{"compound": "α-quartz SiO2", "system": "C–H defect pair (C_Si–H_i), spin state with total moment 1 μB for defect charge 0 and 0 μB for defect charge -1, metastable form of the defect at charge 0", "method": "r2SCAN", "remark": "one charge is never the lowest (negative U); such energies were too low in their lab check", "Franck-Condon photoionization energy for electron release from charge -1 [eV]": 4.98, "vertical optical emission energy, defect to valence band, charge -1 before capture [eV]": 1.63, "E_opt (vertical), hole photoionization to the valence band from charge 0 [eV]": 6.60}
{"compound": "HfZrO4", "space_group": "Pc", "system": "Fe on Hf's site, net spin 6 μB at charge 0 and 5 μB at charge -1", "method": "HSE06", "remark": "the same atoms are lower as another defect; the spin is unsure; the host also self-traps holes; such energies were too low in their lab check", "E_opt (vertical), hole photoionization to the valence band from charge 0 [eV]": 2.17}
{"compound": "cubic CaF2", "system": "substitutional Y on the Ca site (Y_Ca), M_tot = 0 μ_B at q = +1, M_tot = 1 μ_B at q = 0", "method": "DD-r²SCAN", "remark": "one charge is never the lowest (negative U); such values missed their lab check", "Franck-Condon photoionization energy for electron release from charge 0 [eV]": 3.36, "vertical optical emission energy, defect to valence band, charge 0 before capture [eV]": 9.40}
{"compound": "theta-Al2O3", "space_group": "C2/m", "system": "vacant O site (Va_O), O site with Al coordination number 3 and average bond distance 1.79 Å, supercell moment 0 μB for charge 0, 1 μB for charge -1", "method": "DD-r²SCAN", "remark": "such values missed their lab check", "Franck-Condon photoionization energy for electron release from charge -1 [eV]": 2.23, "vertical optical emission energy, defect to valence band, charge -1 before capture [eV]": 6.42}
{"compound": "rutile GeO2", "space_group": "P42/mnm", "system": "Co on Ge's site, net spin 2 μB at charge -1 and 3 μB at charge -2, in a metastable form at charge -1", "method": "r2SCAN", "remark": "a lower electronic state was found; such energies were too low in their lab check", "Franck-Condon photoionization energy for electron release from charge -2 [eV]": 1.15, "vertical optical emission energy, defect to valence band, charge -2 before capture [eV]": 1.35}
{"compound": "wurtzite GaN", "space_group": "P63mc", "system": "P on N's site next to a vacancy of Ga, net spin 0 μB at charge -1 and 1 μB at charge -2", "method": "r2SCAN", "remark": "the same atoms are lower as another defect; such energies were too low in their lab check", "Franck-Condon photoionization energy for electron release from charge -2 [eV]": 1.07, "vertical optical emission energy, defect to valence band, charge -2 before capture [eV]": 1.30}
{"compound": "m-HfO2", "system": "Ca–H defect pair (Ca_Hf–H_i), M_tot = 1 μ_B at q = +2, M_tot = 0 μ_B at q = +1", "method": "HISS", "remark": "the same atoms are lower as another defect; the host also self-traps holes; such values missed their lab check", "E_opt (vertical), hole photoionization to the valence band from charge +2 [eV]": 2.25}
{"compound": "β-Si3N4", "space_group": "P63/m", "system": "Hf on Si's site next to a vacancy of N, on the N site with 3 Si neighbours at a mean 1.74 Å, net spin 1 μB at charge -2 and 0 μB at charge -3", "method": "HISS", "remark": "such values missed their lab check", "Franck-Condon photoionization energy for electron release from charge -3 [eV]": 1.64, "vertical optical emission energy, defect to valence band, charge -3 before capture [eV]": 4.99}
{"compound": "A-La2O3", "system": "substitutional Sn on the La site (Sn_La), spin state with total moment 0 μB for defect charge +1 and 1 μB for defect charge 0, metastable form of the defect at charge 0", "method": "HISS", "remark": "one charge is never the lowest (negative U); such values missed their lab check", "Franck-Condon photoionization energy for electron release from charge 0 [eV]": 4.19}
{"compound": "bixbyite In2O3", "system": "interstitial N atom (N_i), M_tot = 0 μ_B at q = +3, M_tot = 1 μ_B at q = +2", "method": "DD-r²SCAN", "remark": "the host also self-traps holes; such values missed their lab check", "E_opt (vertical), hole photoionization to the valence band from charge +3 [eV]": 2.85}
{"compound": "4H-SiC", "system": "Ge–Ti defect pair (Ge_Si–Ti_Si), first defect on the hexagonal (h) and second on the cubic (k) Si site, net magnetic moment 0 μB when the charge is 0 and 1 μB when it is -1", "method": "r2SCAN", "remark": "the pair isn't bound at some charges; one charge would lose its carrier to a band; such energies were too low in their lab check", "Franck-Condon photoionization energy for electron release from charge -1 [eV]": 0.21, "vertical optical emission energy, defect to valence band, charge -1 before capture [eV]": 2.40}
{"compound": "wurtzite BeO", "system": "substitutional B on the Be site (B_Be), spin state with total moment 0 μB for defect charge -3 and 1 μB for defect charge -4, metastable form of the defect at charge -3", "method": "r2SCAN", "remark": "the same atoms are lower as another defect; an unsure charge correction; such energies were too low in their lab check", "Franck-Condon photoionization energy for electron release from charge -4 [eV]": 2.55, "vertical optical emission energy, defect to valence band, charge -4 before capture [eV]": 6.00}
{"compound": "monoclinic indium gallium zinc oxide (InGaZnO4)", "space_group": "P2/m", "system": "Zn–vacancy defect pair (Zn_Ga–Va_Ga), cation-ordered structure, total magnetic moment 1 μB for q = -1 and 0 μB for q = -2", "method": "HSE06", "remark": "one charge is never the lowest (negative U); the spin is unsure; the pair isn't bound at some charges; such energies were too low in their lab check", "Franck-Condon photoionization energy for electron release from charge -2 [eV]": 2.28, "vertical optical emission energy, defect to valence band, charge -2 before capture [eV]": 0.74}
{"compound": "cubic Y2O3", "system": "substitutional F on the O site (F_O), M_tot = 0 μ_B at q = +1, M_tot = 1 μ_B at q = 0", "method": "HISS", "remark": "such values missed their lab check", "Franck-Condon photoionization energy for electron release from charge 0 [eV]": 2.11}
{"compound": "rutile SnO2", "space_group": "P4_2/mnm", "system": "substitutional Ag on the Sn site (Ag_Sn), M_tot = 2 μ_B at q = -1, M_tot = 1 μ_B at q = -2", "method": "HSE06", "remark": "such energies were too low in their lab check", "Franck-Condon photoionization energy for electron release from charge -2 [eV]": 0.95, "vertical optical emission energy, defect to valence band, charge -2 before capture [eV]": 1.91}